Simulation summary

PBEsol ΔSCF on r2SCAN geometries run on GaN, pair made of B substituting for Ga and a N interstitial (B_Ga–Nᵢ), charge +3, atom: Ga with 4 N at 1.90 to 2.45 Å, 3.3 Å from the defect (remark: such values missed their lab check, which had only other elements) finished: Ga 2p core-level shift (CLS) referenced to the ideal bulk crystal = 1.52 eV
CCSD(T) with measured sublimation enthalpies and rev-vdW-DF2's formation energy of the solid run on reaction NiCp2(g) + 5 AlH3(N(CH3)3)(g) → NiAl3(s) + 2 AlCp(g) + 5 N(CH3)3(g) + 15/2 H2(g) finished: 298 K reaction enthalpy = 0.25 eV
r2SCAN run on amorphous indium gallium oxide with an atomic In:Ga ratio of 2:1, O atom (neighbours Ga at 1.84 Å (which has 4 O), Ga at 1.89 Å (4 O), In at 2.18 Å (5 O); 3.05 Å from the defect) at an O vacancy holding one H (charge -1; as H on metal; the missing O was bonded to 1 In and 2 Ga; nearest metals In at 1.5 Å, Ga at 2.1 Å, Ga at 2.1 Å, In at 3.2 Å and Ga at 3.4 Å) (remark: such values missed their lab check; a learned potential made the glass; the structure isn't a minimum in HSE06; it may ionize in a larger cell; metals trap two of the electrons, and in HSE06 such forms are almost never as stable as charge +1) finished: ¹⁷O quadrupolar coupling constant C_Q = 5.17 MHz, EFG asymmetry parameter η = 0.31
r2SCAN+rVV10 run on m-ZrO₂ (001) slab in vacuum (P21/c, 6 cation layers), 2 × 1 lateral supercell, no passivation, La_Zr ×2 and V_O ×1 per 54 Å² cell, dopants in the mid-slab layers (remark: not checked against measurements; the doped film is only metastable; the k-mesh can miss a band edge) finished: E_vac − E_VBM at the surface with the higher E_vac = 8.14 eV, depth of the valence band maximum below the lower of the two surface vacuum levels = 7.77 eV, electron affinity of the surface with the higher vacuum level = 4.18 eV, EEA on the low-vacuum-level side of the slab = 3.81 eV, theoretical band gap (counting any surface states) = 4.0 eV
r2SCAN run on TiSi₂ (space group P6₂22), (0001) facet, C40, 19.7 Å slab model, (1×1) relaxed, interlayer d = 2.19 Å at the cleavage plane, Ti and Si in both terminating layers, Ti at 2.21 Å under the highest surface atom finished: out-of-plane displacement Δz from the bulk site (positive outward) = 0.00 angstrom, in-plane displacement from the bulk position = 0.00 angstrom, q_Bader = 1.22 e, closest Ti-Si contact = 2.553 angstrom
r2SCAN+rVV10 run on anatase-phase TiO₂ in which sulfur replaces 1 of the oxygen atoms in 16 formula units, P1 crystal, free of mechanical stress (remark: not checked against measurements; functionals give different space groups) finished: average Ti bond length = 1.950 angstrom, length of the shortest bond to any titanium atom = 1.837 angstrom, effective coordination number (ECoN) of Ti = 5.8, maximum Ti displacement from the ideal position = 0.20 angstrom, maximum O displacement from the ideal position = 0.36 angstrom, maximum S displacement from the ideal position = 0.77 angstrom
binary-encounter-Bethe (BEB) theory on G0W0 levels//ωB97X-D3(BJ) run on gaseous InMeI, name: iodo(methyl)indium (remark: not checked against measurements) finished: total electron-impact ionization cross section at 8 eV = 0.0431 Å², total electron-impact ionization cross section at 10 eV = 0.619 Å², total electron-impact ionization cross section at 12 eV = 2.13 Å², total electron-impact ionization cross section at 15 eV = 4.35 Å², total electron-impact ionization cross section at 20 eV = 7.51 Å², total electron-impact ionization cross section at 30 eV = 11.2 Å²
LAK on r2SCAN geometries run on Al-doped GaSb (F-43m, 5.5×10²⁰ cm⁻³, 3.12% of Ga sites substituted), periodically arranged neutral impurities, cell dimensions from r2SCAN+rVV10 for the undoped crystal, no spin-orbit interaction (remark: not checked against measurements) finished: EV(doped) − EV(undoped) with the host cores aligned = -0.011 eV, retained spectral weight at the valence band maximum (VBM) = 100 %, Al character at the top of the valence band = 0.4 %, conduction-band shift ΔEc relative to the undoped crystal, aligned at the host cores = 0.035 eV, spectral weight retained by the conduction band edge = 98 %, CBM weight on Al = 0.4 %
LAK on r2SCAN geometries run on InGaZnO₄ with an amorphous structure, In atom (neighbours O at 2.06, 2.07, 2.16 and 2.21 Å; H at 1.84 Å; nearest metal In at 3.24 Å; 1.84 Å from the defect) at an O vacancy holding two H (charge 0; as one H on metal and a hydroxyl; the missing O was bonded to 3 In; nearest metals In at 2.0 Å, In at 2.2 Å, In at 2.3 Å, Zn at 3.0 Å and In at 3.2 Å) (remark: such values missed their lab check, which had only other elements; a learned potential made the glass; includes a lasting rearrangement of the glass; the sign means little, as η is near 1) finished: quadrupole coupling constant C_Q of ¹¹⁵In = -80 MHz, EFG asymmetry parameter η = 0.89
HSE06 run on As dangling bond backed by one each of As, Ga and In, with an S atom added, near the interface of Al₂O₃ on As-terminated In₀.₅Ga₀.₅As(001), 0.9 Å below the upper Al₂O₃/As-terminated In₀.₅Ga₀.₅As(001) interface (interface 1), in the In₀.₅Ga₀.₅As (remark: one site in one model; the site was built around H, so may be tight; a lower structure may be missing; the passivant also bonds to other atoms; not checked against measurements) finished: passivation reaction energy (negative if exothermic) exchanging atoms with orthorhombic S8 (Fermi level at mid-gap of In0.5Ga0.5As) = -0.96 eV, passivation reaction energy (negative if exothermic) from H2S, releasing H2 (Fermi level at mid-gap of In0.5Ga0.5As) = -0.54 eV
transition-state theory on PBEsol run on single Mg atom adsorbed at an A-type, square-microfaceted step of Rh(111) (remark: the same calculation in r2SCAN+rVV10 missed its lab check on barriers; only a scale, as the barrier is under 3 kT) finished: per-path rate constant for adatom hopping on the terrace at 100 °C = 2e+11 s⁻¹, per-path rate constant for adatom hopping on the terrace at 250 °C = 4.2e+11 s⁻¹, per-path rate constant for adatom hopping on the terrace at 400 °C = 6.2e+11 s⁻¹
LAK on r2SCAN geometries run on In-Ga-Zn oxide (amorphous, 2:1:3 metal atomic ratio), O atom (neighbours Zn at 2.00 Å (which has 4 O), In at 2.07 Å (4 O), In at 2.28 Å (6 O), In at 2.37 Å (5 O); 3.18 Å from the defect) at an O vacancy with one H 2.9 Å away (charge 0; as H on metal; the missing O was bonded to 3 In; the metals nearest to the vacant site are In at 2.1 Å, In at 2.5 Å, In at 2.6 Å, Ga at 2.7 Å and Ga at 3.1 Å) (remark: not checked against measurements; a learned potential made the glass; the structure isn't a minimum in HSE06; it may ionize in a larger cell; this form is never the stable one in HSE06) finished: ¹⁷O isotropic hyperfine coupling constant = -75.3 MHz, ¹⁷O hyperfine tensor eigenvalue closest to zero = -66.3 MHz, intermediate-magnitude principal value of the ¹⁷O hyperfine tensor = -66.4 MHz, largest-magnitude principal value of the ¹⁷O hyperfine tensor = -93.2 MHz
r2SCAN run on amorphous Al₂O₃ bearing F, in a rearranged configuration, recoil ejection of F from the surface, PKA: outermost F with 1 F–Al bond to the surface, direction: outward normal, cell: 1.11 nm², temperature: 0 K (remark: not checked against measurements; a learned potential made the glass) finished: unrelaxed binding energy of F (cost of removal as a neutral atom, all atoms fixed) = 7.04 eV
PBEsol on HSE06 geometries run on rutile GeO₂ (space group P4₂/mnm), pair made of Al substituting for Ge and Ga substituting for Ge (AlGe–GaGe), charge -1, spin 1/2, about Cs symmetry, nucleus: Ge with 6 O at 1.83 to 1.95 Å, 1.95 Å from the atom with the most spin finished: nuclear quadrupole coupling constant CQ of ⁷³Ge = 17.5 MHz, site spin magnetisation (Voronoi-cell integration) = -0.005 electrons
optB88-vdW//rev-vdW-DF2 run on 1,3-cyclohexadiene adsorbed on Mo(110) precovered with 2.7 CH₂CHCH₂ per nm², 1.12 nm² cell, chd: 1,3-cyclohexadiene (remark: the same calculation in rev-vdW-DF2 missed its lab check on clean surfaces) finished: adsorption energy ΔE_ads (exothermic negative) = -1.79 eV, weakening of adsorption relative to the clean surface (positive if weaker) = 0.66 eV
r2SCAN+rVV10 run on hydrogenated amorphous carbon (a-C:H) with 36% H (modelled as C96H54), reaction C=C + HCl → C(Cl)-CH of one molecule with one C=C bond, at one 1.32 Å bond picked as typical, with the attacked C bonded to 3 C, and the double bond's other C to 1 H and 2 C at angles of 117° and 122° to the bond, at the transition state (remark: the glass is a bond-switching model) finished: Bader effective charge of the C being attacked = 0.07 e, Bader atomic charge of the other C in the double bond = -0.12 e, atoms-in-molecules (AIM) net charge of the molecule's chlorine = -0.69 e, net Bader charge on the transferring H = 0.20 e
r2SCAN run on In-Ga-Zn oxide (amorphous, 2:3:1 metal atomic ratio), In atom (bonded to 4 O; to 5 O without the defect; 2.87 Å from the defect) at an O vacancy (charge +2; the missing O was bonded to 2 In and 2 Ga; nearest metals Ga at 2.4 Å, In at 2.5 Å, Ga at 2.6 Å, In at 2.9 Å and In at 3.6 Å) (remark: not checked against measurements; a learned potential made the glass; without the cell's charged background, about 0.2 eV higher per unit of positive charge; with the core hole its sign may differ) finished: initial-state chemical shift of the In 1s binding energy from its mean in the defect-free film = 0.28 eV, In 1s binding energy shift without final-state effects, relative to the same atom in the absence of the defect = 0.40 eV
r2SCAN run on Ga₂O₃ with an amorphous structure, H atom (neighbours Ga at 1.57 Å (which has 4 O), Ga at 2.07 Å (3 O); nearest O at 2.36 and 2.46 Å) at an O vacancy holding one H (charge -1; as H on metal; the missing O was bonded to 3 Ga; nearest metals Ga at 1.4 Å, Ga at 1.7 Å, Ga at 2.1 Å, Ga at 3.1 Å and Ga at 3.5 Å) (remark: such values missed their lab check, which had only other elements; a learned potential made the glass; metals trap two of the electrons) finished: ²H quadrupole coupling constant C_Q = 0.072 MHz, EFG asymmetry parameter η = 0.22
LAK on r2SCAN geometries run on Be-doped SiGe (F-43m, 3.7×10²⁰ cm⁻³, 1.56% of Si sites substituted), periodically doped ordered alloy, neutral impurities, r2SCAN cell parameters from before doping, excluding SOC (remark: the same calculation in HSE06 missed its lab check) finished: optical m* (undoped host, RBA, same hole density p) = 0.334 mₑ, bare plasma energy for the same number of holes in the rigid bands of the undoped host = 1.74 eV
r2SCAN run on In-Ga-Zn oxide (amorphous, 3:2:1 metal atomic ratio), O atom (bonded to 1 In and 2 Ga; 3.07 Å from the defect) at an O vacancy holding two H (charge +2; as one H on metal and a hydroxyl; the missing O was bonded to 2 In, 1 Ga and 1 Zn; nearest metals Zn at 1.8 Å, Ga at 1.9 Å, In at 2.8 Å, In at 2.8 Å and In at 3.2 Å) (remark: such values missed their lab check; a learned potential made the glass) finished: ¹⁷O quadrupolar coupling constant C_Q = 6.31 MHz, EFG asymmetry parameter η = 0.59
HSE06 run on orthorhombic Hf0.5Zr0.5O2(100) on amorphous SiO2, Hf atom (bonded to 6 O at 2.03 to 2.22 Å; 2.1 Å from the defect's centre; 6.4 Å into the orthorhombic Hf0.5Zr0.5O2 from the interface) at an O vacancy (charge 0; 5.9 Å into the orthorhombic Hf0.5Zr0.5O2 from the interface) in a stack (remark: one small model of the interface; the alloy is an ordered stand-in) finished: Hf IAO charge (ground state) = 1.32 e
rev-vdW-DF2//r2SCAN+rVV10 run on SnF₄ (001), reaction Sn(HCOO)4* → Sn vacancy + Sn(HCOO)4(g) at a top Sn atom (originally bonded to 6 F), in-plane supercell area: 1.65 nm2 (remark: not checked against measurements; a state may be metastable) finished: etch product desorption energy = 3.00 eV
r2SCAN run on In-Ga-Zn oxide (amorphous, 4:1:1 metal atomic ratio), O atom (bonded to 2 In and 1 Ga; 3.01 Å from the defect) at an O vacancy holding one H (charge +1; as H on metal; the missing O was bonded to 3 In and 1 Zn; nearest metals In at 2.2 Å, In at 2.3 Å, Zn at 2.5 Å, In at 2.6 Å and Ga at 3.3 Å) (remark: not checked against measurements; a learned potential made the glass; without the cell's charged background, about 0.2 eV higher per unit of positive charge; with the core hole its sign may differ) finished: initial-state chemical shift of the O 1s binding energy from its mean in the defect-free film = -0.16 eV, O 1s binding energy shift without final-state effects, relative to the same atom in the absence of the defect = 0.08 eV
r2SCAN-D4//ωB97X-D3(BJ) run on intermediate of the gas-phase protolysis Ir(hfac)(CO)2 + N2H4 → Ir(NH2NH)(CO)2 + Hhfac, singlet, whose only reacting bonds are the old H-N and the new Ir-N; Hhfac: hexafluoroacetylacetone (enol), hfac: hexafluoroacetylacetonate (remark: not checked against measurements) finished: 298 K enthalpy referenced to the isolated reactants = 16.4 kJ mol⁻¹